Simulation summary

(101) surface of α-cristobalite SiO2 with a single-silanol density of 4.9 nm⁻², Hf atom (in C7H12HfNO2; bonded to 2 O, N and 5 C, and to O of the surface) of the adsorbed product of the step O-Hf(C5H5)(NMe2)2* + H2O2 → O-Hf(C5H5)(NMe2)(OOH)* + HNMe2 (earlier: HfCp(NMe2)3 binds at O-H and loses NMe2 as HNMe2), adsorbed at an areal density of 0.61/nm² by r²SCAN ΔSCF on r²SCAN+rVV10 geometries (remark: not checked against measurements; the product may have lower forms; less sure for a transition metal in a compound) -> core-level Hf 4f7/2 binding-energy shift (relative to Hf bonded to 3 N and 5 C in gaseous HfCp(NMe2)3) 0.98 eV, initial-state part of the Hf 4f7/2 shift (relative to Hf bonded to 3 N and 5 C in gaseous HfCp(NMe2)3) 1.24 eV, final-state (screening) part of the Hf 4f7/2 shift (relative to Hf bonded to 3 N and 5 C in gaseous HfCp(NMe2)3) -0.26 eV
wurtzite AlN (P63mc), C on N's site, charge +2, spin 1/2, about Cs symmetry by DD-PBE0 on HSE06 geometries (remark: this charge is never the stable one; the ground state is unsure) -> net spin on all the Al atoms 0.15 electrons, net spin on all the C atoms 0.61 electrons, net spin on all the N atoms 0.25 electrons
gaseous Mg(NCO)2, name: bis(isocyanato)magnesium by ωB97X-D3(BJ) -> Mg-N distance (center to ligand) 1.866 Å, N-Mg-N angle 180 degrees
4H-SiC (No. 186), substitutional fluorine on the carbon site (F(C)), site 2b, first coordination shell 4 × Si, average site–Si distance 1.88 Å by G0W0@r²SCAN + r²SCAN relaxation energies (remark: an unsure finite-size correction; a charge may not be stable; the host's gap may be too narrow; not converged with the cell's size; not checked against measurements) -> transition level above valence band (+3/+2) 1.35 eV